First-principles data

formula & symmetry & case & theory & result \\
\hline
β-Ga2O3 & No. 12 & iron dopant on a gallium site neighboring a hafnium dopant on a gallium site (Fe_Ga–Hf_Ga), charge +1, spin 5/2, on the Ga site with 6 O at a mean 2.00 Å and the Ga site with 6 O at a mean 2.00 Å, about C1 symmetry, nucleus: Ga with 4 O at 1.83 to 1.86 Å, 3.29 Å from the atom with the most spin & DFT-HSE06 & ⁶⁹Ga quadrupolar coupling constant C_Q 13.6 MHz; EFG asymmetry (V_xx − V_yy)/V_zz 0.62; net unpaired spin inside the atomic Voronoi polyhedron 0.006 electrons; l = 0 projected spin population in the atom's PAW sphere 0.002 electrons; l = 1 component of the spin population in the atom's PAW sphere 0.003 electrons; d-orbital spin population in the atom's PAW sphere 0.003 electrons \\
wurtzite GaN & P63mc & B on Ga's site next to Mn on Ga's site, charge +2, spin 1, about Cs symmetry, nucleus: Ga with 4 N at 1.93 to 2.01 Å, 3.18 Å from the atom with the most spin, mean of 2 alike & r2SCAN on HSE06 geometries & ⁶⁹Ga quadrupolar coupling constant C_Q 19.1 MHz; net unpaired spin inside the atomic Voronoi polyhedron 0.010 electrons \\